Computed values

## ScTiSnN (10-10) surface (P6$_3$mc, hexagonal), slab thickness = 13.7 Å
r2SCAN meta-GGA results
mean distance to the nearest neighbour: 2.292 Å
distance between the film's outermost nuclei: 13.37 Å
shortest distance between two atoms: 2.001 Å

## CaBiO$_2$Cl (110) surface (P2$_1$/m, monoclinic), slab thickness = 10.2 Å
HSE06 hybrid DFT results
mean distance to the nearest neighbour: 2.276 Å
distance between the film's outermost nuclei: 8.787 Å
shortest distance between two atoms: 2.038 Å

## Ti$_3$V$_2$N$_4$ (001) surface (C2/m, monoclinic), slab thickness = 12.4 Å
r2SCAN meta-GGA results
mean distance to the nearest neighbour: 1.986 Å
distance between the film's outermost nuclei: 10.65 Å
shortest distance between two atoms: 1.880 Å

## Pb$_2$AuI$_7$ (100) surface (P-1, triclinic), slab thickness = 8.6 Å
r2SCAN meta-GGA results
mean distance to the nearest neighbour: 2.841 Å
distance between the film's outermost nuclei: 7.749 Å
shortest distance between two atoms: 2.647 Å

## Mn$_2$VS$_4$ (001) surface (C2/m, monoclinic), slab thickness = 10.4 Å
DFT (PBEsol) results
mean distance to the nearest neighbour: 2.223 Å
distance between the film's outermost nuclei: 9.742 Å
shortest distance between two atoms: 2.147 Å

## Fe$_2$CoNi$_4$ (110) surface (I4/mmm, tetragonal), slab thickness = 5.2 Å
r2SCAN meta-GGA results
mean distance to the nearest neighbour: 2.431 Å
distance between the film's outermost nuclei: 3.698 Å
shortest distance between two atoms: 2.414 Å

## BaAu2ZnIn (I-4m2), (100) surface, 9.0 Å film
r2SCAN meta-GGA results
mean distance to the nearest neighbour: 2.833 Å
distance between the film's outermost nuclei: 7.000 Å
shortest distance between two atoms: 2.644 Å

## BaPtAl2 (Cmcm), (001) surface, 11.0 Å film
r2SCAN meta-GGA results
mean distance to the nearest neighbour: 2.726 Å
distance between the film's outermost nuclei: 9.528 Å
shortest distance between two atoms: 2.467 Å

## BaSrCdPBi (Cmc21), (010) surface, 17.0 Å film
HSE06 hybrid DFT results
mean distance to the nearest neighbour: 2.890 Å
distance between the film's outermost nuclei: 15.86 Å
shortest distance between two atoms: 2.664 Å

## Sc$_3$AsTe (010) surface (P2$_1$/m, monoclinic), slab thickness = 7.9 Å
r2SCAN meta-GGA results
mean distance to the nearest neighbour: 2.783 Å
distance between the film's outermost nuclei: 6.305 Å
shortest distance between two atoms: 2.660 Å

## Sc$_6$PtSe$_5$ (010) surface (C2/m, monoclinic), slab thickness = 17.2 Å
r2SCAN meta-GGA results
mean distance to the nearest neighbour: 2.640 Å
distance between the film's outermost nuclei: 15.79 Å
shortest distance between two atoms: 2.487 Å

## Sr$_2$ZnGa$_2$ (010) surface (C2/m, monoclinic), slab thickness = 9.4 Å
DFT (PBEsol) results
mean distance to the nearest neighbour: 2.809 Å
distance between the film's outermost nuclei: 7.265 Å
shortest distance between two atoms: 2.408 Å

## RhCo$_4$ (10-11) surface (R-3m, rhombohedral), slab thickness = 6.6 Å
r2SCAN meta-GGA results
mean distance to the nearest neighbour: 2.417 Å
distance between the film's outermost nuclei: 5.820 Å
shortest distance between two atoms: 2.372 Å

## Hf$_2$ZrNi (001) surface (Pnma, orthorhombic), slab thickness = 8.6 Å
r2SCAN meta-GGA results
mean distance to the nearest neighbour: 2.521 Å
distance between the film's outermost nuclei: 6.926 Å
shortest distance between two atoms: 2.458 Å

## YNiZn$_3$ (010) surface (P2$_1$/m, monoclinic), slab thickness = 8.0 Å
r2SCAN meta-GGA results
mean distance to the nearest neighbour: 2.484 Å
distance between the film's outermost nuclei: 6.224 Å
shortest distance between two atoms: 2.397 Å

## AuCuSi (F-43m), (110) surface, 8.1 Å film
r2SCAN meta-GGA results
mean distance to the nearest neighbour: 2.440 Å
distance between the film's outermost nuclei: 6.239 Å
shortest distance between two atoms: 2.400 Å